Calculations on the reaction Ni(cyclo[CCHCHCHCH])(Cp)* → Ni(Cp)* + cyclo[CCHCHCHCH]* on Al/Ni-terminated NiAl(110) with rev-vdW-DF2 (remark: the saddle has no imaginary mode on a rigid slab) yield a length of the breaking Ni-C bond in the transition state of 2.77 Å, a Bader charge on the adsorbate in the transition state (net) of -1.55 e and an E_ZPE(TS) − E_ZPE(IS) of -0.01 eV.